{"compound": "SrAg6As2", "space_group": "#123", "method": "OFR2", "ΔH_f [eV/atom]": -0.27}
{"compound": "C6H6Br2As2O", "space_group": "P-1", "method": "SOGGA11", "remark": "doubtful: it includes the strain energy of another functional's geometry", "ΔH_f [eV/atom]": 0.17}